Calculated properties

## ZnCuY (Cmcm)
hybrid DFT (HSE06) results
calculated band gap E_g: 0.0 eV

## ordered In0.25Ga0.25Al0.5N (Amm2), (001) plane strained biaxially by -1%
hybrid DFT (HSE06) results
calculated band gap E_g: 2.9 eV

## Nb2Zr4B3C (C2)
DFT (LDA) results
calculated band gap E_g: 0.0 eV

## CoPSe (Pmn21)
revTPSS results
calculated band gap E_g: 0.0 eV